| formula | symmetry | case | method | result |
|---|---|---|---|---|
| rock-salt CsCl | Fm-3m | (110) surface plane, 12.5 Å film | PET-OMat-S+D3(BJ) (machine-learned potential) | surface energy σ 0.3 J m⁻² |
| Hf1 N3 Zr2 | I4/mmm | (110) surface plane, 9.2 Å film | GGA-PBE | vacuum work function 2.2 eV |
| MnFePd6 | Fm-3m | neutral Pd vacancy, 32-atom cell | GGA-PBE | density of electronic states g(E) within roughly 0.4 eV on either side of the Fermi level 0.852 states/eV per atom; spin polarization near EF -28.12 %; total magnetic moment per cell 35.93 μB; maximum spin magnetic moment on a single atom 3.958 μB |
| BiSbSe3 | R3m | sheet, 1 layer | r2SCAN+D3(BJ) | formation energy -0.3 eV per atom |